Calculated properties

r2SCAN meta-GGA run on SrMg(SO4)2 (space group R-3), calculated at 600 K finished: lattice thermal conductivity along the a axis = 1.4 W/mK, lattice contribution to the b-axis thermal conductivity = 1.4 W/mK, phonon thermal conductivity parallel to c = 1.0 W/mK
r2SCAN meta-GGA run on Sm3BeCrS7 (space group P6_3), calculated at 600 K finished: lattice heat conductivity = 1.3 W/mK, isotopically pure lattice thermal conductivity = 1.3 W/mK, κL at 100 nm grain size = 1.1 W/mK, lattice component of thermal diffusivity = 0.69 mm²/s, constant-volume heat capacity = 1.93 MJ/(m³ K), heat-capacity-weighted phonon–phonon linewidth in per cent of frequency = 3.6